Calculated properties

[r2SCAN+U+rVV10] SnVO2 in Pc: cell volume per atom = 14.8 Å3/atom
[r2SCAN+rVV10] RbN in Immm: cell volume per atom = 24.6 Å3/atom